Relaxed structures from a DFT study of an O vacancy holding one H in amorphous In-Sc oxide (In:Sc = 5:1)

They can include metastable forms and reference structures, such as a clean host or a free molecule. Learned potentials proposed many of the starting structures, and made any amorphous part.

A periodic cell (HIn50O89Sc10, charge +1), relaxed in r2SCAN:
150
Lattice="12.4882 0 0 0 12.4882 0 0 0 12.4882" pbc="T T T"
O 2.047 2.858 0.037
In 4.289 1.546 0.141
Sc 8.848 10.712 0.056
O 5.798 12.465 0.069
In 1.151 0.879 0.363
O 11.527 0.022 0.451
O 11.448 6.896 0.715
In 7.206 7.637 0.776
O 1.522 11.21 0.983
In 7.341 1.106 1.117
O 6.958 5.303 1.075
In 0.897 7.668 1.112
Sc 5.845 10.628 1.118
O 9.156 2.239 1.216
O 10.309 9.613 1.152
O 11.418 3.613 1.292
O 2.856 7.896 1.4
O 2.973 0.952 1.59
In 2.684 4.394 1.574
In 9.129 4.427 1.628
O 0.962 5.522 1.561
O 5.491 8.611 1.599
O 7.823 11.448 1.638
O 5.506 2.278 1.831
In 12.06 10.775 1.787
In 10.95 1.522 1.926
O 0.46 1.261 2.371
O 8.312 7.935 2.488
In 10.431 7.91 2.505
In 6.049 4.152 2.588
O 0.011 8.782 2.681
In 2.837 11.676 2.666
O 4.353 5.557 2.795
O 5.173 11.663 2.786
O 10.32 5.729 2.921
O 10.634 11.963 2.9
In 12.139 4.581 2.958
In 4.069 7.945 3.092
O 7.54 1.069 3.343
In 1.966 2.242 3.382
O 7.966 3.986 3.44
O 0.869 11.268 3.606
In 8.617 11.717 3.608
H 3.948 5.482 3.672
O 3.417 9.963 3.744
In 5.382 1.159 3.758
O 10.9 2.575 3.865
O 3.218 0.798 4.253
O 2.5 7.475 4.414
In 1.447 9.424 4.41
In 11.925 0.087 4.502
O 5.423 3.291 4.452
O 5.617 8.173 4.505
In 7.806 8.185 4.481
In 8.889 2.296 4.551
O 10.115 8.173 4.612
O 7.503 10.342 4.718
In 5.295 10.584 4.658
O 12.272 4.999 4.957
O 9.678 0.386 5.086
In 10.31 5.932 5.095
O 0.686 1.638 5.249
O 8.216 6.248 5.299
O 5.507 0.104 5.549
In 7.155 4.489 5.585
In 3.982 3.948 5.714
Sc 11.754 3.15 5.832
O 9.852 4.002 5.929
O 0.43 8.511 5.932
O 11.664 11.205 6.122
O 7.615 2.53 6.25
Sc 1.783 7.021 6.222
In 2.48 0.569 6.265
O 2.46 5.147 6.308
Sc 11.034 8.887 6.313
O 5.356 5.43 6.351
O 2.18 10.897 6.368
In 5.309 7.69 6.55
O 7.38 8.213 6.713
O 5.319 9.972 6.672
O 2.991 2.548 6.831
In 10.009 12.289 7.026
O 10.579 6.913 7.063
O 9.483 10.001 7.061
In 7.389 10.325 7.061
O 3.311 8.072 7.226
In 5.996 1.037 7.325
O 10.726 1.885 7.34
O 7.839 12.371 7.433
Sc 8.571 6.763 7.454
O 0.048 3.903 7.713
O 7.653 4.994 7.685
In 0.533 10.91 7.717
In 9.055 3.285 7.819
Sc 2.098 3.982 7.933
In 3.641 10.289 7.897
O 3.805 0.011 7.988
O 0.87 0.501 8.02
O 5.63 2.924 8.196
O 1.172 6.732 8.338
O 11.822 9.34 8.428
Sc 5.762 4.948 8.459
O 5.513 7.048 8.668
In 11.809 5.713 8.768
In 12.17 2.114 8.898
In 3.381 6.966 9.032
O 9.973 4.779 9.118
In 9.802 9.588 9.12
O 10.317 11.936 9.062
O 3.545 4.881 9.175
O 8.478 7.617 9.3
O 1.919 10.216 9.318
O 7.745 10.263 9.268
In 2.418 0.669 9.467
O 8.417 2.134 9.472
O 1.787 2.655 9.544
O 6.161 0.42 9.583
O 4.944 9.789 9.555
In 8.226 12.4 9.578
In 0.702 8.321 9.809
In 6.626 8.537 9.996
In 6.343 2.474 10.152
O 11.368 7.219 10.207
O 6.844 4.803 10.253
In 8.788 5.822 10.54
O 11.187 1.836 10.691
O 0.624 4.904 10.669
O 2.654 7.795 10.721
In 5.163 11.46 10.746
O 0.805 12.377 10.902
Sc 2.505 4.043 10.956
Sc 11.174 12.267 10.963
O 10.28 10.19 11.056
O 3.441 0.141 11.154
O 4.599 3.082 11.242
In 9.304 2.446 11.442
In 2.047 10.62 11.524
O 8.994 0.068 11.577
O 5.832 7.198 11.577
In 5.616 4.978 11.912
In 10.738 8.322 11.88
O 0.5 9.042 11.878
O 7.252 2.531 12.015
O 9.691 4.528 12.002
O 8.839 7.307 12.02
O 7.121 9.758 12.086
In 11.862 4.98 12.261
In 4.063 8.09 12.263
O 4.088 10.22 12.262
O 3.611 5.298 12.408

A periodic cell (HIn50O89Sc10, charge +1), relaxed in HSE06:
150
Lattice="12.4882 0 0 0 12.4882 0 0 0 12.4882" pbc="T T T"
O 2.022 2.849 0.032
Sc 8.861 10.711 0.06
O 5.8 12.453 0.074
In 4.299 1.528 0.154
In 1.152 0.875 0.376
O 11.52 0.029 0.456
O 11.46 6.897 0.701
In 7.207 7.654 0.767
O 1.513 11.209 0.996
In 7.344 1.103 1.131
O 6.93 5.284 1.069
In 0.906 7.673 1.081
O 10.321 9.605 1.144
Sc 5.856 10.634 1.121
O 9.165 2.227 1.22
O 11.404 3.629 1.323
O 2.864 7.88 1.385
O 2.974 0.938 1.585
In 2.661 4.373 1.56
In 9.132 4.404 1.635
O 0.963 5.528 1.557
O 5.49 8.623 1.596
O 7.837 11.465 1.636
O 5.513 2.263 1.841
In 12.052 10.785 1.786
In 10.95 1.52 1.946
O 0.457 1.264 2.365
O 8.303 7.941 2.484
In 10.419 7.911 2.495
In 6.046 4.14 2.588
O 0.015 8.773 2.647
In 2.821 11.679 2.683
O 4.344 5.533 2.768
O 5.173 11.654 2.804
In 12.138 4.631 2.948
O 10.307 5.739 2.916
O 10.636 11.963 2.915
In 4.073 7.955 3.082
O 7.531 1.063 3.353
In 1.946 2.231 3.396
O 7.961 3.977 3.437
H 3.915 5.481 3.629
O 0.854 11.247 3.608
In 8.611 11.719 3.613
O 3.403 9.964 3.741
In 5.373 1.156 3.762
O 10.872 2.543 3.886
O 3.207 0.794 4.25
In 1.42 9.369 4.33
O 5.411 3.299 4.448
O 2.509 7.467 4.403
In 11.925 0.071 4.514
O 5.609 8.172 4.511
In 7.799 8.186 4.475
In 8.875 2.28 4.557
O 10.12 8.177 4.594
O 7.496 10.34 4.71
In 5.287 10.59 4.668
O 12.245 4.978 4.938
O 9.653 0.369 5.096
In 10.299 5.937 5.096
O 0.676 1.63 5.243
O 8.212 6.254 5.296
O 5.491 0.13 5.564
In 7.167 4.497 5.591
In 3.982 3.99 5.694
Sc 11.73 3.144 5.819
O 9.846 4.012 5.936
O 0.437 8.513 5.9
O 11.662 11.224 6.136
Sc 1.808 7.052 6.236
In 2.51 0.576 6.277
O 7.62 2.546 6.251
O 2.466 5.171 6.32
Sc 11.039 8.878 6.31
O 5.372 5.425 6.358
O 2.201 10.931 6.402
In 5.314 7.699 6.555
O 7.375 8.215 6.709
O 5.326 9.985 6.673
O 3.004 2.565 6.785
O 10.559 6.936 7.038
In 10.011 12.294 7.029
O 9.488 9.99 7.058
In 7.399 10.318 7.063
O 3.329 8.073 7.236
In 6.052 1.073 7.308
O 10.718 1.892 7.34
O 7.842 12.36 7.437
Sc 8.575 6.778 7.46
O 0.055 3.898 7.718
O 7.663 5.002 7.691
In 0.549 10.921 7.705
In 9.067 3.306 7.83
Sc 2.107 3.959 7.914
In 3.655 10.315 7.91
O 3.787 0.023 8.019
O 0.855 0.504 8.042
O 5.654 2.923 8.216
O 1.17 6.75 8.342
O 11.839 9.364 8.412
Sc 5.778 4.947 8.458
O 5.506 7.04 8.668
In 11.847 5.693 8.828
In 12.167 2.115 8.886
In 3.379 6.945 9.026
O 9.983 4.806 9.125
In 9.824 9.622 9.111
O 10.307 11.931 9.061
O 3.531 4.869 9.168
O 8.46 7.598 9.311
O 1.926 10.23 9.329
O 7.763 10.254 9.264
In 2.399 0.663 9.482
O 8.422 2.144 9.467
O 1.793 2.652 9.529
O 6.178 0.421 9.589
O 4.973 9.814 9.554
In 8.227 12.399 9.578
In 0.719 8.348 9.798
In 6.627 8.535 9.982
In 6.345 2.468 10.166
O 11.4 7.251 10.194
O 6.827 4.801 10.272
In 8.768 5.807 10.546
O 11.179 1.826 10.668
O 0.595 4.882 10.684
O 2.676 7.794 10.702
In 5.152 11.482 10.74
O 0.808 12.377 10.929
Sc 2.5 4.016 10.954
Sc 11.17 12.273 10.969
O 10.286 10.173 11.057
O 3.443 0.154 11.154
O 4.613 3.067 11.269
In 9.307 2.429 11.44
In 2.041 10.632 11.536
O 9.015 0.046 11.558
O 5.823 7.216 11.583
In 5.59 4.997 11.916
In 10.732 8.305 11.868
O 0.527 9.041 11.869
O 7.275 2.478 12.008
O 9.685 4.509 12.008
O 8.843 7.28 12.027
O 7.145 9.748 12.121
In 11.848 4.971 12.279
In 4.062 8.123 12.251
O 4.084 10.232 12.25
O 3.586 5.256 12.392
